First-principles data

Crystal	Functional	Largest lasting magnetic moment of any d shell in the paramagnetic regime [μ_B]	Largest instantaneous d-shell magnetic moment [μ_B]
wurtzite-derived Zn3MoN4	PBEsol+DMFT	0.051	1.652